Simulation summary

LDA predicts that a rutile cell of 8 TiO₂ formula units in which 1 Zn and 1 W occupy Ti sites (most stable of the configurations tested, unstressed, monoclinic Cm, axes as in ideal rutile with a ≤ b) (remark: the same calculation in r2SCAN+rVV10 missed its lab check; functionals give different space groups; the cell is polar, so this may be a frozen ferroelectric's response; undoped rutile TiO2 comes out much too soft) has a soft-mode frequency along a of 37 cm-1, a soft-mode frequency along b of 37 cm-1, a soft-mode frequency along c of 128 cm-1, a soft-mode share of the ionic permittivity along a of 0.32, a soft-mode share of the ionic permittivity along b of 0.32 and a soft-mode share of the ionic permittivity along c of 0.21.

LDA gives perovskite-type SrTiO₃ co-doped on the Ti sublattice with 1 Al and 1 Ta per 4 formula units (most stable configuration found, fully relaxed, P4/m symmetry, pseudocubic a ≤ b ≤ c) (remark: the same calculation in r2SCAN+rVV10 missed its lab check; omits the quantum motion that keeps real SrTiO3 non-polar) a soft-mode frequency along a of 132 cm-1, a soft-mode frequency along b of 132 cm-1, a soft-mode frequency along c of 109 cm-1, a soft-mode share of the ionic permittivity along a of 0.14, a soft-mode share of the ionic permittivity along b of 0.14 and a soft-mode share of the ionic permittivity along c of 0.77.

PBEsol predicts that rutile TiO2 with 4 Zr for Ti in 8 formula units (one quasi-random cell, stress-free, space group P1, the ideal rutile cell's axes a ≤ b) (remark: the same calculation in r2SCAN+rVV10 missed its lab check; the cell is polar, so this may be a frozen ferroelectric's response; undoped rutile TiO2 comes out much too soft) has a soft-mode frequency along a of 52 cm-1, a soft-mode frequency along b of 52 cm-1, a soft-mode frequency along c of 70 cm-1, a soft-mode share of the ionic permittivity along a of 0.50, a soft-mode share of the ionic permittivity along b of 0.44 and a soft-mode share of the ionic permittivity along c of 0.49.

LDA predicts that Ge-alloyed anatase TiO₂ with 4 Ge on the Ti sublattice per 8 formula units (stress-free P2221 structure, one SQS configuration, indexed on the ideal anatase cell with a ≤ b) (remark: the same calculation in r2SCAN+rVV10 missed its lab check) has a soft-mode frequency along a of 295 cm-1, a soft-mode frequency along b of 295 cm-1, a soft-mode frequency along c of 438 cm-1, a soft-mode share of the ionic permittivity along a of 0.18, a soft-mode share of the ionic permittivity along b of 0.18 and a soft-mode share of the ionic permittivity along c of 0.81.